DFT-PBEsol predicts that TaW4MoN6 (P-6m2) (biaxial ε∥ = -1.5%, (11-20) plane) has a DOS within ~0.4 eV of EF of 0.462 states/eV per atom, an energy relative to the unstrained structure of 12.69 meV/atom and an average in-plane normal stress (+ tensile, − compressive) of -12.95 GPa.

vdW-DF2 predicts that TaW3S3Se5 (P3m1) has a DOS within ~0.4 eV of EF of 0.211 states/eV per atom.

WC predicts that PtNi6AgAl8 (Cmmm) has a DOS within ~0.4 eV of EF of 0.379 states/eV per atom.

HLE17 predicts that CoRuNi2Cu8 (I4/mmm) has a DOS within ~0.4 eV of EF of 0.552 states/eV per atom, a spin polarization near the Fermi level of -26.80 % and a maximum atom-resolved spin moment of 1.896 μB.